First-principles data

Compound & Space group & System & Method & Remark & Result \\
\hline
Mg2Zn3O5 & Imm2 & -1% biaxial strain in the (001) plane & LDA & - & hole mass (harmonic mean over directions) 1.160 m_e \\
K3NaTe2O8 & P-3m1 & - & optB88-vdW & - & volume 17 Å³/atom \\
Hf2TiS4Se2 & - & sheet & GGA-PBE & doubtful & mean electron effective mass 0.46 m_e \\
ScCsTl2F6 & I4/m, tetragonal & external pressure of 4 GPa & GGA-PBEsol & - & volume 18 Å³/atom \\